First-principles data

bare W(110), reaction HfCp(NMe2)3 → Hf(C5H5)(NMe2)2* + NMe2* (HfCp(NMe2)3 = (cyclopentadienyl)tris(dimethylamido)hafnium) at a full inhibitor layer of butyl(dimethylamino)dimethylsilane (bound by SiMe2(nBu)(NMe2) → SiC8H20N* + ½ H2; 2.0 per nm²), less one molecule per cell,, 1.48 nm² cell by r2SCAN+rVV10 (remark: not checked against measurements; other bonds change too) → final-state energy with products adsorbed, relative to reactants at infinite separation -2.37 eV
a-SiO₂ (4.1 OH/nm²), reaction O-H* + Ru(EtCp)2 → O-Ru(EtCp)* + EtCpH (Ru(EtCp)2 = bis(ethylcyclopentadienyl)ruthenium) at a full inhibitor layer of butyltrihydroxysilane (bound by Si(nBu)(OH)3 + H* → SiC4H11O2* + H2O; 2.8 per nm²), less one molecule per cell,, 1.45 nm² supercell by r2SCAN+rVV10 (remark: not checked against measurements; one patch of a glass that a learned potential made; the slab has a lower form) → final-state energy with products adsorbed, relative to reactants at infinite separation 0.28 eV
TaN(10-11) surface reaction TaNI₄* → TaNI₃* + I* (ε phase, N-terminated slab) by r2SCAN+rVV10//rev-vdW-DF2 (remark: this method puts whole depositions too far uphill) → energy of reaction with all species adsorbed separately -1.36 eV
CH₃CH* → CH₃C* + H* on Mo(110) by RPBE//rev-vdW-DF2 (remark: not checked against measurements) → energy of reaction with all species adsorbed separately -0.84 eV
loss of one H from SiH₂OC(CH₃)(CHC(CH₃)(O))* to form SiHOC(CH₃)(CHC(CH₃)(O))* and H* on Si-terminated NiSi₂(111) by RPBE//rev-vdW-DF2 (remark: not checked against measurements) → energy of reaction with all species adsorbed separately -0.21 eV
otherwise H-covered Si(001)-2×1, reaction PH2* + H* → PH* + H2(g) (elimination from an adsorbed fragment; the group's H leaves with the other site's H) at the two atoms of one dimer (Ge-PH2 and Ge-H), 2.36 nm² cell by r2SCAN+rVV10 (remark: not checked against measurements; its electronic state is in doubt; the path's product lies well above the lowest) → reaction energy to the separated products 2.08 eV, E_des of the gaseous product 0.03 eV
a-Al₂O₃ (7.2 OH/nm²), reaction [C8H17S]* + Mo(CO)6 → [C8H17S]Mo(CO)5* + CO at a full inhibitor layer of 1-octanethiol (bound by OctSH + OH* → C8H17S* + H2O; 4.5 per nm²), 1.11 nm² supercell by rev-vdW-DF2//r2SCAN+rVV10 (remark: not checked against measurements; one patch of a glass that a learned potential made; the separated products may be too high; the slab has a lower form) → reaction energy from the separated reactants to the separated products 1.96 eV
amorphous MoO3 with 4.1 OH per nm² (a model of molybdenum's native oxide), reaction Hf(OtBu)4 → Hf(OtBu)3* + OtBu* (Hf(OtBu)4 = tetrakis(tert-butoxo)hafnium), 1.46 nm² cell by HSE06-D3(BJ)//r2SCAN+rVV10 (remark: not checked against measurements; one patch of a glass that a learned potential made) → final-state energy with products adsorbed, relative to reactants at infinite separation -1.92 eV
CH₂OH* dissociation into CH₂* and OH* on Rh(111) by rev-vdW-DF2 (remark: not checked against measurements) → energy of reaction with all species adsorbed separately -0.26 eV
the reaction CHCHCCC* → CHCHC* + C2* on Ni/Si-terminated NiSi(111) by r2SCAN+rVV10//rev-vdW-DF2 (remark: not checked against measurements) → energy of reaction with all species adsorbed separately -0.19 eV
Ti(NH₂)I₂* dissociation to Ti(NH)I₂* + H* on the TiN(100) surface exposing both N and Ti by rev-vdW-DF2 (remark: this method puts whole depositions too far uphill) → energy of reaction with all species adsorbed separately 0.40 eV
reaction Ni(dmap)2* + O* → Ni(CH3N(CH2)CH2CH(CH3)O)(dmap)* + OH* on Ni(111), dmap: 1-dimethylamino-2-propoxide by r2SCAN+rVV10//rev-vdW-DF2 (remark: this method puts whole depositions too far uphill; its magnetic state may differ from rev-vdW-DF2's) → energy of reaction with all species adsorbed separately -0.39 eV
AlHF* → AlH* + F* on Ru(0001) by r2SCAN+rVV10//rev-vdW-DF2 (remark: this method puts whole depositions too far uphill) → energy of reaction with all species adsorbed separately 1.77 eV
reaction Ir(MeCp)(cod)* → Ir(cod)* + (MeCp)* on Ir(211), cod: 1,5-cyclooctadiene by r2SCAN+rVV10//rev-vdW-DF2 (remark: this method puts whole depositions too far uphill) → energy of reaction with all species adsorbed separately -1.69 eV
a-Si₃N₄ with an areal density of 4.3 per nm² for NH₂ and 4.3 per nm² for NH, reaction N-H* + MoCp2H2 → N-MoH2(C5H5)* + CpH (MoCp2H2 = bis(cyclopentadienyl)dihydridomolybdenum) at a full inhibitor layer of acetylacetone (enol) (bound by Hacac + NH2* → C5H7O2* + NH3; 3.4 per nm²), less one molecule per cell,, 1.16 nm² supercell by optB88-vdW//r2SCAN+rVV10 (remark: not checked against measurements; its edge-sharing tetrahedra may be unusually reactive; one patch of a glass that a learned potential made; the slab has a lower form) → final-state energy with products adsorbed, relative to reactants at infinite separation 2.04 eV, reaction energy from the separated reactants to the separated products 1.67 eV
amorphous HfO2 with 6.7 OH per nm², reaction OH* + BuPO3H2 → O2P(OH)Bu* + H2O (BuPO3H2 = butylphosphonic acid), 1.19 nm² cell by rev-vdW-DF2//r2SCAN+rVV10 (remark: not checked against measurements; one patch of a glass that a learned potential made) → final-state energy with products adsorbed, relative to reactants at infinite separation -1.86 eV, reaction energy from the separated reactants to the separated products -1.41 eV, product desorption energy 0.44 eV
reaction Al(CH3CH(CH2)CH3)3Cl* → Al(CH3CH(CH2)CH3)2Cl* + CH3CH(CH2)CH3* on Al-terminated θ-CuAl2(001) by RPBE//rev-vdW-DF2 (remark: this method puts whole depositions too far uphill) → energy of reaction with all species adsorbed separately -0.50 eV
Ge(111), with one H on each top Ge atom, etch step (*Ge)GeH3 + H(g) → *Ge• + GeH4(g) (H• breaking the last Ge-Ge back bond; once the site has reacted with 2 H2), 1.25 nm² cell by rev-vdW-DF2//r2SCAN+rVV10 (remark: not checked against measurements; may include the relief of strain in an etched pit) → reaction energy from separated reactants to separated products -1.88 eV, reaction energy ΔEr (free reactants to adsorbed products, desorption excluded) -2.14 eV, desorption energy of the gas-phase product 0.27 eV
hydroxylated monoclinic ZrO₂(-111) with 4.5 bridging OH nm⁻², reaction O-H* + Ru(EtCp)2 → O-Ru(EtCp)* + EtCpH (Ru(EtCp)2 = bis(ethylcyclopentadienyl)ruthenium), 1.33 nm² supercell by r2SCAN+rVV10 (remark: not checked against measurements) → final-state energy with products adsorbed, relative to reactants at infinite separation 0.19 eV, reaction energy from the separated reactants to the separated products 1.96 eV, overall reaction energy, separated reactants to separated products (annealed surface) 1.25 eV, product desorption energy 1.77 eV
reaction Ti(N(CH3)2)3(Cp)* → Ti(CH3NCH2)(N(CH3)2)2(Cp)* + H* on Si-terminated C54-TiSi2(111) by r2SCAN+rVV10//rev-vdW-DF2 (remark: this method puts whole depositions too far uphill) → energy of reaction with all species adsorbed separately 0.18 eV
CH₃C(CH₂)(CH₃)N(ads) → CH₃C(CH₂)CH₃(ads) + N(ads) on Si-terminated tetragonal WSi₂(112) by rev-vdW-DF2 (remark: not checked against measurements) → energy of reaction with all species adsorbed separately 0.11 eV
Langmuir–Hinshelwood reaction between MoOCl₄* and H* giving MoOCl₃* and HCl* on Mo/N-terminated beta-Mo₂N(001) by RPBE//rev-vdW-DF2 (remark: this method puts whole depositions too far uphill) → energy of reaction with all species adsorbed separately 1.03 eV
dissociation of adsorbed SiCl₂SiCl₃ into adsorbed SiCl₃ and SiCl₂ on the Si-terminated (112) surface of tetragonal MoSi₂ by RPBE//rev-vdW-DF2 (remark: not checked against measurements) → energy of reaction with all species adsorbed separately -0.37 eV
formation of adsorbed H₂ from IrH* and H*, leaving Ir*, on Al/Ir-terminated IrAl(110) by rev-vdW-DF2 (remark: this method puts whole depositions too far uphill) → energy of reaction with all species adsorbed separately 1.10 eV